Computed values

γ-Ca2SiO4, at T = 300 K | r²SCAN | 3rd-order/2nd-order force ratio in percent for thermal displacements with classical statistics 14 | percentage contribution of four-phonon processes to the scattering of heat-carrying phonons 4 | percent of lattice heat conduction due to interband phonon tunneling 6
Hf2FePtSb2 (I-42d), at 300 K | r²SCAN | phononic part of the thermal conductivity 9.7 W m⁻¹ K⁻¹ | lattice thermal conductivity κl in the absence of isotopic disorder 9.7 W m⁻¹ K⁻¹ | lattice thermal conductivity of a polycrystal with 100 nm grains 5.4 W m⁻¹ K⁻¹ | phonon thermal diffusivity Dph 4.9 mm²/s | volumetric heat capacity at constant volume 1.98 MJ/(m³ K) | heat-capacity-weighted anharmonic phonon linewidth as a percentage of frequency 0.53
MgBeSi2P4 (I-4) | r²SCAN | enthalpy of formation -0.4 eV/atom
CuNb3O8 (P21/c) | HSE06+SOC (remark: The electrons are so heavy that they may hop rather than move in bands, which the calculation assumes) | intrinsic thermopower at 900 K with a scattering rate proportional to the density of states -646 μV/K
Y2GeO5 (P21/c, No. 14), at T = 600 K | r²SCAN | ω at 50% κph accumulation 60 cm^-1 | ω at 90% κph accumulation 184 cm^-1
Ag2HgSiSe2S2 (C2, No. 5) | HSE06+SOC | intrinsic S(900 K) along the σ_max axis -444 μV/K | Seebeck coeff. (intrinsic, 2nd most conductive direction, 900 K) -471 μV/K | intrinsic Seebeck coefficient along the least conductive principal axis at 900 K -613 μV/K
BiScF6 (R-3, No. 148) | r²SCAN | εs 10
Mg2OsH6 (Fm-3m) | r²SCAN (remark: has imaginary modes) | phonon ω_min (imaginary modes negative) -116 cm^-1 | upper limit of the phonon spectrum 2152 cm^-1